{"compound": "CH2CHCHC adsorbed on Mo(110)", "method": "optB88-vdW//rev-vdW-DF2", "remark": "the same calculation in rev-vdW-DF2 missed its lab check", "ΔE_form (ref. CH4(g) and H2(g)) [eV]": 2.65}
{"compound": "atomic O on the mixed Co/Si-terminated CoSi(100) surface", "method": "rev-vdW-DF2", "remark": "this method missed its lab check", "ΔE_form (ref. H2O(g) and H2(g)) [eV]": -0.44}
{"compound": "Ru(CH3C(CH)C(CH2)CH3)(CO)3 adsorbed on Ru(10-15)", "method": "optB88-vdW//rev-vdW-DF2", "remark": "the same calculation in rev-vdW-DF2 missed its lab check", "ΔE_form (ref. Ru(s), CH4(g), H2O(g), H2(g)) [eV]": 6.16}
{"compound": "SiF on the Si/Ti-terminated C54 TiSi2(131) surface (a < b < c setting)", "method": "RPBE//rev-vdW-DF2", "remark": "the same calculation in rev-vdW-DF2 missed its lab check; some starts fell apart, so it may be short-lived", "ΔEf (vs. HF(g), SiH4(g), H2(g)) [eV]": -1.52}
{"compound": "N occupying the oxygen site in underdense a-InGaZnO4 (ρ = 5.53 g cm⁻³)", "system": "at an O site originally bonded to Ga at 1.88 Å, Zn at 1.99 Å, Ga at 2.02 Å, In at 2.31 Å, Fermi level at the conduction band minimum, against ½N2 and ½O2", "method": "r²SCAN", "remark": "a learned potential made the glass; not checked against measurements, and a related check on crystals missed; a single hole may be bound too weakly; one site in one model", "formation energy of the defect in the 0 charge state [eV]": 4.72}
{"compound": "Mo(HI)(NH)I2 adsorbed on the Mo/N-terminated (001) surface of β-Mo2N", "method": "RPBE//rev-vdW-DF2", "remark": "the same calculation in rev-vdW-DF2 missed its lab check; a bond is so stretched that an adsorbate may be little more than its pieces; the program warned about an electronic state; some starts fell apart, so it may be short-lived", "ΔE_form (ref. Mo(s), HI(g), NH3(g), H2(g)) [eV]": -2.31}
{"compound": "SiH3SiHSiH3 adsorbed on the Si-terminated NbSi2(10-12) surface", "method": "RPBE//rev-vdW-DF2", "remark": "the same calculation in rev-vdW-DF2 missed its lab check; some starts fell apart, so it may be short-lived", "ΔE_form (ref. SiH4(g) and H2(g)) [eV]": -0.55}
{"compound": "O_i defect in amorphous In-Ga-Zn oxide, cation ratio In:Ga:Zn = 1:1:4", "system": "at a site where it rests at charge 0 as a peroxide ion, with O bonded to Zn at 2.09 Å, Zn at 2.48 Å, In at 2.58 Å, and O bonded to Zn at 2.07 Å, In at 2.20 Å, In at 2.23 Å, Fermi level at the conduction band minimum, against ½O2", "method": "HISS", "remark": "a learned potential made the glass; not checked against measurements, and a related check on crystals missed; a single hole may be bound too weakly; one site in one model", "formation energy of the defect in the -1 charge state [eV]": -0.10}